Computed values

[hybrid DFT (HSE06)] karelianite (divanadium trioxide), (101̄1) slab, 7.9 Å film (remark: doubtful: it includes the strain energy of another functional's geometry): surface energy γ = 2.10 J/m^2
[r2SCAN+SOC] ordered Zr₀.₇₅Ti₀.₂₅As (space group #156), (112̄0) slab, 5.6 Å film (remark: doubtful: it includes the strain energy of another functional's geometry): surface energy γ = 1.50 J/m^2
[DFT (PBEsol)] YTlGeBr₆ (space group #149), (112̄0) slab, 7.2 Å film: surface energy γ = 0.16 J/m^2
[DFT-LDA] Pd4Cu3In2 (space group C2/m), (100) surface, 8.0 Å film (remark: doubtful: it includes the strain energy of another functional's geometry): surface energy γ = 1.68 J/m^2
[HISS] V4MoMn5 (space group P4/mmm), (101) surface, 11.2 Å film (remark: doubtful: it includes the strain energy of another functional's geometry): surface energy γ = 4.05 J/m^2
[hybrid DFT (HSE06)] WPt₅ (space group #65), (100) slab, 7.8 Å film (remark: doubtful: it includes the strain energy of another functional's geometry): surface energy γ = 2.26 J/m^2
[DFT (PBEsol)] MgMnAu₂ (space group #123), (110) slab, 6.8 Å film: surface energy γ = 1.12 J/m^2
[DFT-LDA] BaScSi (space group P4/nmm), (101) surface, 8.0 Å film (remark: doubtful: it includes the strain energy of another functional's geometry): surface energy γ = 1.00 J/m^2
[vdW-DF-cx] SrPdIn (space group #62), (001) slab, 8.5 Å film (remark: doubtful: it includes the strain energy of another functional's geometry): surface energy γ = 1.13 J/m^2
[MACE-MPA-0 (machine-learned potential)] SrAuP (space group #187), (112̄0) slab, 4.3 Å film: surface energy γ = 0.76 J/m^2
[HSEsol] SrRuIrSi₂ (space group #119), (100) slab, 12.5 Å film (remark: doubtful: it includes the strain energy of another functional's geometry): surface energy γ = 2.08 J/m^2
[DFT (r2SCAN)] NiAgCu₂ (space group #160), (112̄0) slab, 3.9 Å film (remark: doubtful: it includes the strain energy of another functional's geometry): surface energy γ = 1.51 J/m^2
[DFT (r2SCAN)] CaYCu₂Ga₄ (space group #38), (110) slab, 7.1 Å film: surface energy γ = 1.22 J/m^2
[DFT (PBEsol)] CoNi₂Sn₄ (space group #12), (001) slab, 10.0 Å film: surface energy γ = 1.02 J/m^2
[DFT-LDA] Mg3N2 (space group P63/mmc), (10-10) surface, 6.0 Å film (remark: doubtful: it includes the strain energy of another functional's geometry): surface energy γ = 1.44 J/m^2
[HISS] MoPd₃ (space group #166), (112̄0) slab, 11.0 Å film (remark: doubtful: it includes the strain energy of another functional's geometry): surface energy γ = 1.69 J/m^2